Computed values

| formula | symmetry | system | functional | remark | result |
|---|---|---|---|---|---|
| B4N3As | P3m1 | - | GGA-PBEsol | - | a 2.702 Å; c lattice constant 9.440 Å; calculated density 4.456 g/cc; average nearest-neighbor distance 1.617 Å |
| AgCs3O | P6_3/mmc | -1% biaxial strain parallel to (10-10) | GGA-PBEsol | doubtful | effective mass of electrons 0.56 m_e |
| tetragonal TiSrO3 | - | -1% biaxial strain parallel to (001) | GGA-PBE | - | E_strained − E_unstrained 2.580 meV per atom; average in-plane normal stress (+ tensile, − compressive) -3.105 GPa |
| TaSbS8 | P422 | - | PET-OMat-S (machine-learned potential) | - | C44 17.45 GPa |
| MgCN2 | R-3m | - | optB88-vdW | - | hole effective mass m_h* harmonically averaged over directions 1.286 m_e |
| NiSi3P4 | I-42m | +1.5% biaxial strain in the (110) plane, other dimensions held | AM05 | - | calculated E_g 0.26 eV |
| ω-Ta | P6/mmm | - | GGA-PBE | doubtful: the average over energy may be far from the value at the Fermi level itself, and can even change the other way | density of states within about 0.2 eV of the Fermi energy 1.080 states/eV per atom |
| CoMn7 | Cmmm | - | MACE-MPA-0 (machine-learned potential) | without LO-TO splitting | highest Γ-point phonon frequency 217 cm⁻¹ |